Simulation summary

formula, system, functional, remark, result
hydroxylated (101) face of α-cristobalite SiO₂ with 4.9 OH nm⁻² present as single silanols, "band of the umbrella of CH3 bonded to O (3 modes per cell) at the reacting site after the step Hf-O-H* + Ti(OMe)4 → Hf-O-Ti(OMe)3* + MeOH (earlier: HfCl4 binds at O-H and loses Cl as HCl, then H2O replaces the grafted group's Cl with OH, releasing HCl (three times)), computational cell 1.6 nm² in area", GGA-PBEsol, such values missed their lab check in r2SCAN+rVV10; the product may have lower forms, intensity-weighted band center in the harmonic approximation 1402 cm-1
"HfO₂ (polar orthorhombic, No. 29) doped with Mg and W on 6.25% and 6.25% of the cation sites respectively", "σ = 0, single SQS configuration, Hf₂₈Mg₂W₂O₆₄", r²SCAN+rVV10, -, effective coordination number of O 3.3; average bond length of O 2.109 Å
single F-for-O substitution in an amorphous oxide with cation composition In:Ga:Zn = 3:1:1, "on a host O site, original nearest neighbours Ga (1.85 Å), Ga (1.95 Å) and In (2.16 Å)", HSE, a learned potential made the glass; not checked against measurements; one site in one model, "Fermi level, counted upwards from the conduction band minimum, at which the ion takes two electrons and parts into a neutral O vacancy and a distant ion (charge +1) 1.29 eV"
gaseous IrBr(CO)3, name: bromotricarbonyliridium, G0W0@ωB97X-D3(BJ)//ωB97X-D3(BJ), not checked against measurements, "electron binding energy of occupied level 7, numbered downward from the highest with degenerate levels taken together 11.8 eV; electron binding energy of occupied level 8, numbered downward from the highest with degenerate levels taken together 15.6 eV; electron binding energy of occupied level 9, numbered downward from the highest with degenerate levels taken together 16.5 eV; electron binding energy of occupied level 10, numbered downward from the highest with degenerate levels taken together 17.1 eV; electron binding energy of occupied level 11, numbered downward from the highest with degenerate levels taken together 17.4 eV; electron binding energy of occupied level 12, numbered downward from the highest with degenerate levels taken together 18.2 eV"
splitting of chemisorbed CH₃ into adsorbed CH₂ and a hydrogen adatom on Al-terminated Ni₂Al₃(101̄1), -, r²SCAN+rVV10//rev-vdW-DF2, the same calculation in rev-vdW-DF2 missed its lab check, activation energy (Ea) relative to the adsorbed reactant state 1.56 eV
gas-phase ligand exchange Ir(Me-amd)(CO)2 + Al(CH3)3 → Ir(CH3)(CO)2 + Al(Me-amd)(CH3)2, "Me-amd: N,N'-dimethylacetamidinate", ωB97M-V//ωB97X-D3(BJ), not checked against measurements; one step's saddle wasn't found in DFT, relative enthalpy ΔH of the singlet TS in step 1 of 2 at 298 K (separated reactants as zero) -38.5 kJ mol⁻¹
pristine (110) surface of rutile GeO₂, "ordered monolayer of the phosphonic acid C12H27O3P (R-PO(OH)2 → RPO3H* + H*, R = dodecyl, H* on a surface anion), 3.74 molecules/nm², 2 per cell", r²SCAN+rVV10 on rev-vdW-DF2 geometries, not checked against measurements; sensitive to the slab's thickness, energy of reaction per attached molecule starting from the unfunctionalised substrate and the gas (negative if downhill) -3.88 eV
added Ni atom in a-Nb₂O₅, "net charge 0, mean of per-cell minimum-energy sites", DD-PBE0 on r²SCAN geometries, not checked against measurements; a learned potential made the glass; charge or spin leaves the guest in some cells; an electronic state is unsure, solution energy relative to an isolated Ni atom -2.57 eV